DFT results

HSE gives a neutral vanadium antisite on the tungsten site (site 3 of 3) in CN4V2W3 [No. 156] (40-atom cell) (remark: doubtful: the average over energy may be far from the value at the Fermi level itself, and can even change the other way) a density of states within about 0.4 eV of the Fermi energy of 0.316 states/eV per atom.

GGA-PBEsol gives the (100) surface of TaNb2Ru5 [Pbam] (5.4 Å film) a density of states within about 0.2 eV of the Fermi energy of 1.051 states/eV per atom.

PBEsol+D3(BJ) gives NaPSe3(010) [No. 12] (7.7 Å film) an ionization potential (IP) of 4.44 eV.

r²SCAN predicts that ordered Si0.5Sn0.5(001) [No. 95] (4.5 Å film, hydrogen-capped) has an ionization potential (IP) of 5.67 eV.

r2SCAN+SOC predicts that an iodine atom occupying a tellurium lattice site (site 1 of 4) in Hf3S2Te4 [No. 156] (1 in 16) has a density of states within about 0.4 eV of the Fermi energy of 0.252 states/eV per atom.

GGA-PBEsol predicts that Pt3Sn2(110) [No. 62] (8.9 Å film) has a density of states within about 0.2 eV of the Fermi energy of 0.558 states/eV per atom.

PBEsol+SOC gives UOSe [P4/nmm] a net magnetic moment μ of 0.52 μ_B/atom.

DFT-LDA predicts that ordered Ga1.5Al0.5NAs [No. 8] has a density of states within about 0.4 eV of the Fermi energy of 0.131 states/eV per atom.

HSE predicts that Lu substituting for La (8-fold site) in La2SiO5 [P21/c] (1 in 8) has a calculated largest energy gap near the Fermi level of 6.186 eV and a calculated ε(lowest unoccupied) − ε(highest occupied) of 6.186 eV. As measured, La2SiO5 (P21/c) has an optical gap of 4.94 eV (undoped, indirect Tauc plot, diffuse reflectance).

PET-OMat-S (machine-learned potential) gives Ag2AuIn(11-20) [No. 164] (9.1 Å film) a surface energy σ of 0.50 J m-2.

HSE gives a neutral phosphorus vacancy defect (4-fold site) in Cu2P3Y2 [No. 2] (28-atom cell, from the pure elements) (remark: doubtful: it includes the strain energy of another functional's geometry) a ΔEf of 3.13 eV.

HSE gives ordered Hg0.5Zn0.5S0.5Te0.5 [No. 8] a calculated band gap Eg of 0.75 eV.

HSE gives 8H-SZn a calculated largest energy gap near the Fermi level of 3.311 eV and a calculated ε(lowest unoccupied) − ε(highest occupied) of 3.311 eV. Experiment gives it a band gap of 3.83 eV (8H).

r²SCAN predicts that a neutral lithium vacancy defect in K2Li2O4Pb [No. 12] (27-atom cell) has a cell spin magnetic moment of 1 μ_B and a highest spin magnetic moment among all atomic sites of 0.724 μ_B.

GGA-PBEsol predicts that the (100) surface of BaAg4Sb2 [P42/mnm] (12.7 Å film) has a density of states within about 0.2 eV of the Fermi energy of 0.284 states/eV per atom.

HSE gives ordered Hg0.25Zn0.75S0.25Te0.75(11-20) [No. 156] (6.4 Å film) (remark: doubtful: it includes the strain energy of another functional's geometry) a surface energy σ of 0.13 J m-2.

HISS+SOC gives LaO4V(001) [No. 88] (8.9 Å film) an electron affinity (EA) of 3.19 eV.

r²SCAN gives TaNi2P2 [P-3m1] an E_f of -0.69 eV per atom.

rVV10 gives a sheet of TaPt2S3Se3 [Cm] (1 layer) an E_f of -0.42 eV per atom.

BEEF-vdW gives a neutral silver vacancy defect (site 3 of 4) in Ag7Cu2 [No. 12] (36-atom cell, Cu-rich) (remark: doubtful: it includes the strain energy of another functional's geometry) a ΔEf of 0.60 eV.

HSE gives Ag3AuInNi6Sn [No. 156] an E_f of 0.13 eV per atom.

PBE0 predicts that a neutral Si interstitial in SnSi5Ge6 [P2] (24-atom cell) (remark: doubtful) has a calculated largest energy gap near the Fermi level of 0.440 eV, a calculated ε(lowest unoccupied) − ε(highest occupied) of 0.000 eV and a cell spin magnetic moment of 0.001 μ_B.

r²SCAN gives a neutral copper vacancy defect (4-fold site) in CaCu2P2 [No. 129] (30-atom cell) a density of states within about 0.4 eV of the Fermi energy of 0.333 states/eV per atom.

r²SCAN predicts that an antimony atom occupying a magnesium lattice site (site 2 of 2) in ordered Mg0.75Cd0.125Zn0.125O [No. 65] (1 in 12) has a ΔE_sub of 8.16 eV.